DFT results

[r²SCAN+rVV10] Ta2WSe4Te2 in P3m1, P substituting for Te (site 1 of 2), 1 in 8: substitutional energy = 0.25 eV
[PBEsol] Al3Ru2 in I4/mmm, #139, point defect In(Ru), 1/10 substitution: substitutional energy = 2.50 eV
[HSE06] GeMo3Nb3Sn in R3, #146, point defect Sb(Sn), 1/4 substitution: substitutional energy = -0.32 eV
[r²SCAN] Cr5S8 in C2/m, #12, point defect P(S) (site 2 of 3), 1/16 substitution (remark: not the ground state): substitutional energy = 1.87 eV